DFT results

DFT-PBEsol predicts that ZrMo₂N in P4/nmm has a formation energy per atom of -0.93 eV atom⁻¹. rev-vdW-DF2 gives CsRbAu2Cl2F4 in Cm a formation energy per atom of -1.58 eV atom⁻¹.